PBEsol on r2SCAN geometries predicts that C-site Fe (FeC) in ZrC (zirconium monocarbide) in Fm-3m, cubic (chemical potentials bounded by the elemental phases or spontaneous vacancy formation, competing compounds not considered) (remark: not checked against measurements) has a defect formation energy of dissolved Fe, Zr-rich chemical potentials, bulk Fe reference of 4.40 eV and a defect formation energy of dissolved Fe, C-rich chemical potentials, bulk Fe reference of 5.37 eV. r2SCAN predicts that a substitutional Sc impurity (ScAu) in Au (gold) in Fm-3m, cubic (remark: not checked against measurements) has an E_sol(Sc) vs. bulk Sc of -2.54 eV. PBEsol on r2SCAN geometries predicts that an extra Rh atom in amorphous Ta2N (relaxed from the largest voids, mean over sites) (remark: not checked against measurements; a learned potential made the glass; an estimate, as the glass settled further at some sites) has an E_sol vs. bulk Rh of -0.62 eV. r2SCAN+rVV10 on rescaled r2SCAN geometries predicts that the I interstitial (Iᵢ) in Pd (palladium) in Fm-3m, cubic (energetically most favorable site, I supplied by HI precursor, H₂ given off) (remark: not checked against measurements; run without spin, though r2SCAN would give the crystal moments; the small cell strains the interstitial, raising its energy) has a dissolution energy neglecting zero-point vibrations of 4.19 eV and a solution energy E_sol with r²SCAN ZPE of 4.22 eV. RPBE on r2SCAN geometries gives a substitutional W impurity (WAg) in Ag (elemental silver) in Fm-3m, cubic (remark: not checked against measurements) an E_sol(W) vs. bulk W of 3.50 eV. PBEsol on r2SCAN geometries predicts that an extra Pt atom in organosilicate glass (SiCOH) with CH₂ as a quarter of its bridges (net charge -1, Fermi energy at midgap, cell average over ground-state sites) (remark: not checked against measurements; the glass is a bond-switching model) has an E_sol vs. bulk Pt of 4.25 eV and an E_sol vs. isolated Pt atom of -2.16 eV. r2SCAN predicts that interstitial P in CoAl in Pm-3m (most stable site, P next to 4 Co and 4 Al, P taken from PH3 with release of H2) (remark: not checked against measurements; run without spin, though r2SCAN would give the crystal moments; the small cell strains the interstitial, raising its energy) has a dissolution energy neglecting zero-point vibrations of 6.34 eV and a zero-point-corrected energy of solution ΔE_sol of 6.19 eV. DD-PBE0 on r2SCAN geometries gives an extra Sc atom in fluorosilicate glass (SiOF) with 7% F (charge +1, Fermi level at mid-gap, mean over cells' lowest sites) (remark: not checked against measurements; the glass is a bond-switching model) an E_sol vs. isolated Sc atom of -4.66 eV. r2SCAN gives one W interstitial in FSG (SiOF) with 7% F (charge state 0, averaged over the lowest-energy site in each cell) (remark: not checked against measurements; the glass is a bond-switching model) an E_sol vs. bulk W of 6.05 eV and an E_sol vs. isolated W atom of -1.88 eV. optB86b-vdW on r2SCAN geometries predicts that Fe on Ru's site in Ru2Al3 in I4/mmm (remark: not checked against measurements) has a solution energy of Fe relative to bulk Fe and bulk Ru of 1.24 eV. r2SCAN predicts that C-site Pt (PtC) in Ti₂AlC in P6₃/mmc, hexagonal (remark: not checked against measurements) has a dissolution energy of Pt with bulk Pt and diamond as reference states of 5.34 eV. r2SCAN predicts that an P atom inserted into amorphous MoN (atom relaxed after insertion at the largest voids, unweighted mean over sites) (remark: not checked against measurements; a learned potential made the glass) has an E_sol vs. bulk P of 0.27 eV. RPBE on r2SCAN geometries predicts that a substitutional Y impurity (YRh) in Rh (metallic rhodium) in Fm-3m, cubic (remark: not checked against measurements) has an E_sol(Y) vs. bulk Y of -0.91 eV. PBEsol on r2SCAN geometries gives Ta-site Rh (RhTa) in TaN (tantalum mononitride) in P-6m2, hexagonal (remark: not checked against measurements) a solution energy of Rh relative to bulk Rh and bulk Ta of 3.63 eV. RPBE on rescaled r2SCAN geometries predicts that the B interstitial (Bᵢ) in V₂AlC (vanadium aluminium carbide) in P6₃/mmc, hexagonal (lowest-energy site, B coordinated by 3 Al and 3 V, B from B₂H₆ with H₂ as by-product) (remark: not checked against measurements) has a dissolution energy neglecting zero-point vibrations of 1.92 eV and a solution energy E_sol with r²SCAN ZPE of 1.58 eV. r2SCAN+rVV10 on r2SCAN geometries predicts that an Ni atom inserted into amorphous TiSi₂O₆ (net charge +3, Fermi energy at midgap, cell average over ground-state sites) (remark: not checked against measurements; a learned potential made the glass; the glass settled further in some cells; charge or spin leaves the guest in some cells; an electronic state is unsure) has an E_sol vs. bulk Ni of 2.76 eV and an E_sol vs. isolated Ni atom of -2.09 eV.